crystal & symmetry & system & theory & remark & magnetic moment [μB/atom] & observed \\
\hline
sodium cobalt lead oxide Na2CoPbO4 & C2/m & - & PBEsol & - & 0.38 & - \\
VTiO$_{4}$ & - & freestanding sheet, biaxially strained in plane by -0.8% & LDA+U & - & 0.17 & - \\
Ni$_{2}$CoFeB$_{4}$ & Pmm2, #25 & shear strain of +1.5% between the [100] and [010] directions & PBE & - & 0.17 & - \\
rhombohedral bismuth ferrite & - & +3.6% biaxial strain in (0001), no Poisson relaxation & PBEsol & - & 0.00 & BiFeO3 (perovskite): saturation moment per atom 0.01 μB (in a saturating field, 5 K, weak ferromagnetism of canted antiferromagnet, epitaxial film, SQUID magnetometry) \\
CdMnPb$_{2}$O$_{4}$ & P4/mmm, #123 & - & LAK & - & 0.00 & - \\
magnetite (Fe3O4) & Fd-3m & - & PBE & not the ground state & 1.93 & saturation moment per atom 0.586 μB (inverse spinel, low temperature) \\
SnRh$_{2}$Mn & Fm$\bar{3}$m, #225 & in the unit cell of MnRh$_{2}$Ge & PBEsol & - & 1.13 & unstrained SnRh2Mn (L21, Fm-3m): saturation moment per atom 0.775 μB (spontaneous magnetisation at 4.2 or 5 K) \\
MnLaGe$_{2}$ & I4$_{1}$/amd, #141 & - & PBE & - & 0.00 & - \\